compound & system & theory & remark & initial-state contribution to the Zn 1s binding energy shift from the average over Zn atoms in the defect-free film [eV] & initial-state contribution to the Zn 1s binding energy shift, referenced to the same atom with no defect present [eV] \\
\hline
a-InGaZnO$_{4}$ (cooling rate 3 K/ps) & Zn atom (bonded to 4 O; to 5 O without the defect; 2.51 Å from the defect) at an O vacancy (charge +2; the missing O was bonded to 2 In, 1 Ga and 1 Zn; nearest metals In at 2.4 Å, In at 2.5 Å, Zn at 2.5 Å, Ga at 2.9 Å and Ga at 3.4 Å) & r²SCAN & not checked against measurements; a learned potential made the glass; without the cell's charged background, about 0.2 eV higher per unit of positive charge; with the core hole its sign may differ & -0.45 & -0.43 \\